DFT results

At the r²SCAN level, Ta2Ti2MgN5 (R-3m) shows a difference in %R between polarizations (λ = 555 nm) of 11 points.
According to r²SCAN, CaLaC4 (I41/amd) has a difference in %R between polarizations (λ = 555 nm) of 53 points.
According to r²SCAN, Ti2HfSc5N8 (P2/m) has a difference in %R between polarizations (λ = 555 nm) of 4 points.
At the r²SCAN level, Ti4ON3 (Pm-3m) shows a difference in %R between polarizations (λ = 555 nm) of 0 points.
According to r²SCAN, ThNd7B48 (I4/mmm) has a difference in %R between polarizations (λ = 555 nm) of 0 points.
According to r²SCAN, Sc2Ca3S5 (R-3m) has a difference in %R between polarizations (λ = 555 nm) of 15 points.
At the PBEsol level, cubic TmH2 (wavelength: 555, thickness: 200) shows a difference in %R between polarizations (λ = 555 nm) of 0 points.
According to r²SCAN, Cu5LiCs2Se6 (Pmn2_1) has a difference in %R between polarizations (λ = 555 nm) of 0 points.
At the r²SCAN level, Hf2MgN3 (Cmmm) shows a difference in %R between polarizations (λ = 555 nm) of 32 points.
At the r²SCAN level, Sn2Ba3SbO9 (P-3m1) shows a difference in %R between polarizations (λ = 555 nm) of 1 points.
At the r²SCAN level, Ni7Sr8H24 (Pm-3m) shows a difference in %R between polarizations (λ = 555 nm) of 0 points.
At the r²SCAN level, SrBa4O4 (R-3m) shows a difference in %R between polarizations (λ = 555 nm) of 17 points.
At the r²SCAN level, rhombohedral NiF3 (R-3c) shows a difference in %R between polarizations (λ = 555 nm) of 2 points.
At the r²SCAN level, FeCa8Ge (P4/nmm) (wavelength: 555, thickness: 10) shows a difference in %R between polarizations (λ = 555 nm) of 4 points.
At the PBEsol level, ZrLiSe2 (I4_1/amd) (wavelength: 555, thickness: 200) shows a difference in %R between polarizations (λ = 555 nm) of 0 points.
According to r²SCAN, cubic VSrO3 (Pm-3m) has a difference in %R between polarizations (λ = 555 nm) of 0 points.